{"formula": "Ti5NbC2As2", "sg": "Amm2", "xc": "DFT (PBEsol)", "formation energy [eV/atom]": -1.0}
{"formula": "hexagonal NiAuPd₃Ga", "sg": "P6̄m2", "xc": "optPBE-vdW", "formation energy [eV/atom]": -0.2}
{"formula": "trigonal In₆NP₄As", "sg": "P3m1", "xc": "GFN1-xTB (tight binding)", "shear modulus (Hill average) [GPa]": 20.70, "Young's modulus (Hill average) [GPa]": 56.00, "elastic constant C11 [GPa]": 94.63, "elastic constant C12 [GPa]": 47.70, "elastic constant C13 [GPa]": 43.04, "elastic constant C33 [GPa]": 115.2}
{"formula": "tetragonal Pd₂Au₂Al", "sg": "I4/mmm", "xc": "WC", "density of states within about 0.2 eV of the Fermi level [states/eV per atom]": 0.294}